{"formula": "Zr4ZnP (zirconium zinc phosphide)", "sg": "P4/mcc", "xc": "r2SCAN", "V/N [Å³/atom]": 19.3}
{"formula": "Sr3P14 (strontium phosphide)", "sg": "P21/c", "xc": "r2SCAN+rVV10", "V/N [Å³/atom]": 23.1}
{"formula": "Ti2H (titanium hydride)", "sg": "Pn-3m", "xc": "r2SCAN", "V/N [Å³/atom]": 12.6}
{"formula": "KHgSnF6 (potassium mercury tin fluoride)", "sg": "P1", "xc": "r2SCAN", "V/N [Å³/atom]": 18.2}